Simulation summary

| Formula | Case | Method | Minimum Cu-O distance to the leaving ligand in the reactant [Å] | Maximum Cu-O distance to the leaving ligand in the reactant [Å] | Total Wiberg-Mayer bond order to the dissociating ligand | net Bader charge on the leaving group in the reactant [e] | Unrelaxed electronic dissociation energy [kJ mol⁻¹] |
|---|---|---|---|---|---|---|---|
| gas-phase reaction Cu(mmp) → Cu + mmp | mmp: 1-methoxy-2-methyl-2-propoxo | PBE0-D3(BJ) | 1.822 | 2.271 | 0.65 | -0.62 | 270 |